With PBEsol, we obtain for the (11-20) facet of ZnCd2MgS4 in P3m1, No. 156 (d_slab = 8.0 Å) a mean distance to the nearest neighbour of 2.376 Å, a distance between the film's outermost nuclei of 6.561 Å and a shortest distance between two atoms of 2.244 Å.
With PBEsol, we obtain for the (010) facet of NbTi3CN3 in Cm, No. 8 (d_slab = 4.5 Å) a mean distance to the nearest neighbour of 2.058 Å, a distance between the film's outermost nuclei of 3.135 Å and a shortest distance between two atoms of 1.997 Å.
Calculations on the (11-20) facet of ordered HgS0.5Se0.5 in P3m1, No. 156 (d_slab = 4.3 Å) with PBE yield a mean distance to the nearest neighbour of 2.514 Å, a distance between the film's outermost nuclei of 2.742 Å and a shortest distance between two atoms of 2.474 Å.
With PBEsol, we obtain for the (100) facet of ordered Hf0.5Ti0.5O2 in C2/m, No. 12 (d_slab = 5.0 Å) a mean distance to the nearest neighbour of 1.939 Å, a distance between the film's outermost nuclei of 3.449 Å and a shortest distance between two atoms of 1.876 Å.
With PBEsol, we obtain for the (110) surface of InN in F-43m (5.3 Å film) a mean distance to the nearest neighbour of 2.085 Å, a distance between the film's outermost nuclei of 3.640 Å and a shortest distance between two atoms of 2.057 Å.
Calculations on the (100) surface of MgNiF4 in Cmmm (6.6 Å film) with PBE yield a mean distance to the nearest neighbour of 1.958 Å, a distance between the film's outermost nuclei of 6.004 Å and a shortest distance between two atoms of 1.909 Å.
With PBEsol, we obtain for the (010) facet of AlY3O6 in Cm, No. 8 (d_slab = 6.9 Å) a mean distance to the nearest neighbour of 2.000 Å, a distance between the film's outermost nuclei of 5.795 Å and a shortest distance between two atoms of 1.767 Å.
Calculations on the (0001) facet of hcp Y (d_slab = 8.4 Å) with PBEsol yield a mean distance to the nearest neighbour of 3.430 Å, a distance between the film's outermost nuclei of 5.464 Å and a shortest distance between two atoms of 3.430 Å.
Calculations on the (010) facet of ordered ZrSi0.5Ge0.5 in Pmn21, No. 31 (d_slab = 7.0 Å) with PBEsol yield a mean distance to the nearest neighbour of 2.589 Å, a distance between the film's outermost nuclei of 5.278 Å and a shortest distance between two atoms of 2.512 Å.
With PBEsol, we obtain for the (110) facet of anatase HfO2 (d_slab = 4.2 Å) a mean distance to the nearest neighbour of 1.950 Å, a distance between the film's outermost nuclei of 2.906 Å and a shortest distance between two atoms of 1.911 Å.
Calculations on the (110) facet of TaScGe4 in F222, No. 22 (d_slab = 6.6 Å) with PBEsol yield a mean distance to the nearest neighbour of 2.556 Å, a distance between the film's outermost nuclei of 6.172 Å and a shortest distance between two atoms of 2.502 Å.
With PBEsol, we obtain for the (001) facet of GdB12 in Fm-3m, No. 225 (d_slab = 7.5 Å) a mean distance to the nearest neighbour of 1.750 Å, a distance between the film's outermost nuclei of 5.992 Å and a shortest distance between two atoms of 1.650 Å.
With PBEsol, we obtain for the (11-20) surface of layered LiTiO2 in R-3m (7.2 Å film) a mean distance to the nearest neighbour of 1.951 Å, a distance between the film's outermost nuclei of 5.696 Å and a shortest distance between two atoms of 1.889 Å.
Calculations on the (10-11) facet of Ca2P in R-3m, No. 166 (d_slab = 3.5 Å) with PBEsol yield a mean distance to the nearest neighbour of 2.708 Å, a distance between the film's outermost nuclei of 0.951 Å and a shortest distance between two atoms of 2.708 Å.
Calculations on the (001) facet of pyrite-type PdF2 (d_slab = 7.9 Å) with PBEsol (remark: doubtful: the cells may differ in a second way, such as a distortion that only some of them made, so their differences needn't come from the stated change) yield a mean distance to the nearest neighbour of 1.998 Å, a distance between the film's outermost nuclei of 7.253 Å and a shortest distance between two atoms of 1.991 Å.
Calculations on the (100) surface of Zr5C2N3 in C2/m (14.6 Å film) with PBEsol yield a mean distance to the nearest neighbour of 2.215 Å, a distance between the film's outermost nuclei of 13.72 Å and a shortest distance between two atoms of 2.108 Å.